With PET-OMat-S (machine-learned potential), we obtain for C2SiTi4Zn (space group P-6m2) an atomic volume of 13.4 Å3/atom.
With r2SCAN meta-GGA, we obtain for WPd3Cu2 (space group P4/mmm) (+2% biaxial strain in the (001) plane) a lattice parameter a of 2.830 angstrom, a c of 10.45 angstrom, a ρ of 12.50 g/cc, an average nearest-neighbor distance ⟨dNN⟩ of 2.628 angstrom, a minimum first-shell coordination distance d_min of Pd of 2.583 angstrom and a longest Pd–neighbour distance in the first coordination sphere of 2.830 angstrom.
Calculations on CsK2O2Rh (space group I4/mmm) (+3% biaxial strain in the (001) plane) with HSE06 hybrid DFT yield an atomic volume of 25.0 Å3/atom.
With r2SCAN meta-GGA, we obtain for MoRhW2 (space group R-3m) a formation energy from the elements of 0.26 eV per atom.